Calculated properties

(0001)-oriented β-Si₃N₄ with surface concentrations of 6.0 × 10¹⁴ NH₂/cm² and 6.0 × 10¹⁴ NH/cm², Si atom (in C6H18N3Si; bonded to 3 N, and to N of the surface) of the adsorbed product of the step N-H* + SiH(NMe2)3 → N-Si(NMe2)3* + H2, coverage 0.67 per nm² by r²SCAN ΔSCF on r²SCAN+rVV10 geometries (remark: not checked against measurements; the product may have lower forms) → ΔBE(Si 2p3/2) relative to Si bonded to H and 3 N in gas-phase SiH(NMe2)3 -0.91 eV, initial-state part of the Si 2p3/2 shift (relative to Si bonded to H and 3 N in gaseous SiH(NMe2)3) 0.04 eV, final-state (screening) part of the Si 2p3/2 shift (relative to Si bonded to H and 3 N in gaseous SiH(NMe2)3) -0.95 eV
a Si dangling bond (backed by three N) with added S near the interface of SiO2 on Si3N4, 6.8 Å into the amorphous Si3N4 from interface 1 by HISS (remark: one site in one model; the glass itself may hold the carrier; a lower structure may be missing; the passivant also bonds to other atoms; the passivant doesn't stay bonded at the defect; the defect moves or rebonds away from this site; its rebonding leaves an atom further out short of a bond; the same calculation in HSE06 missed its lab check) → E_t − E_v (+3/+1), a-Si₃N₄ 0.76 eV
ZnO (wurtzite), Na content 8.33% and Ga content 8.33% of cation sites, stress-free, one quasi-random Zn40Na4Ga4O48 cell, uniform polarization reversal through the layered hexagonal structure by GGA-PBEsol (remark: the same calculation in r2SCAN+rVV10 missed its lab check; real films switch at far lower fields) → forward intrinsic coercive field (maximum-slope estimate from the switching path) 16.4 MV/cm, ideal coercive field from the steepest point of the switching energy profile, backward 15.6 MV/cm
3C-SiC (space group F-43m), Mo on Si's site, net spin 1 μB at charge +1 and 2 μB at charge 0 by HSE (remark: such energies were too low in their lab check) → vertical emission energy for radiative electron capture at charge state +1 0.64 eV, vertical photoionization energy for electron emission from charge state 0 1.29 eV, photon energy of vertical emission on hole capture at charge 0, if radiative 0.94 eV, optical ionization energy (vertical) for hole detrapping from charge +1 1.59 eV
HfN (space group Fm-3m, cubic), vacancy-mediated migration of beryllium, on Hf's site, paired with a vacancy of Hf by r²SCAN (remark: not checked against measurements) → binding energy of the solute–vacancy pair (positive values mean binding) 0.34 eV
α-quartz SiO2(0001) with 9.7 geminal silanols per nm², one impact of a neutral 25 eV Ar atom, incident along the normal, on a line that passes 1.53 Å from O at the top and 1.77 Å from H 0.1 Å below the top, slab at 0 K, at the moment of the greatest force on the projectile by r²SCAN molecular dynamics (remark: one trajectory, not a mean) → force acting on the projectile 20.3 eV/Å, projectile–O nearest-neighbor distance 1.75 angstrom, projectile depth d below the host's uppermost atom (d < 0 above it) 0.09 angstrom
amorphous 2:1:3 indium-gallium-zinc oxide, O atom (neighbours Zn at 1.98 Å (which has 4 O), Ga at 2.05 Å (4 O), In at 2.12 Å (6 O), Zn at 2.13 Å (5 O); 2.41 Å from the defect) at interstitial H (charge -1; as H on metal; nearest metals Ga at 1.6 Å, In at 1.9 Å, Zn at 2.7 Å, Zn at 3.0 Å and Ga at 3.2 Å) by r²SCAN (remark: such values missed their lab check; a learned potential made the glass; usually not the lowest form at this charge) → ¹⁷O quadrupole coupling C_Q (eQV_zz/h) 3.99 MHz, electric-field-gradient (EFG) asymmetry η 0.30
initially bare Mo(110), then modified (added F: 21.5 per nm²), recoil ejection of F from the surface, kick along the outward normal to the F atom, which has 1 F-Mo bond to the surface and is outermost, 0.84 nm² cell at 0 K by r²SCAN molecular dynamics (remark: not checked against measurements) → estimated residual outward kinetic energy of F after escape, for a recoil energy of 5.745 eV 0.18 eV, estimated residual outward kinetic energy of F after escape, for a recoil energy of 7.658 eV 2.20 eV